r²SCAN+rVV10 gives a free-standing (100) film of 4 cation layers cut from α-PbO2-type (Pbcn) SnO2 (indexed on a 4.7 × 5.7 × 5.2 Å cell, bare) (remark: this method missed its lab check) a relative change in interlayer spacing from the bulk value for cation layers 1 and 2 (layer 1 at the surface, mean of the two faces) of -0.9 % and a relative change in interlayer spacing from the bulk value for cation layers 2 and 3 (layer 1 at the surface, mean of the two faces) of -0.6 %.

r2SCAN gives W [Im-3m] (remark: not checked against measurements) a ballistic conductance per cross-sectional area of the bulk crystal for [111] transport at room temperature of 0.834 ×10¹⁵ S/m².